Calculated properties

Ti2NbAl3 in P-3m1, (10-10) surface, 15.6 Å film by LDA (VWN) → density of states within about 0.2 eV of the Fermi level 0.791 states/eV per atom
ordered In₀.₂₅Ga₀.₇₅S, free-standing 2D crystal by GGA-PBE (remark: doubtful) → electron affinity 4.2 eV
Ga₂InSb₃ (100) surface in I-4m2, tetragonal, d_slab = 4.4 Å by r²SCAN → surface energy 0.4 J/m²
Ga₃Zr, (100)-oriented film, around 10 angstroms thick, outermost gallium swapped out for silicon by LDA → density of states within about 0.2 eV of the Fermi level 0.287 states/eV per atom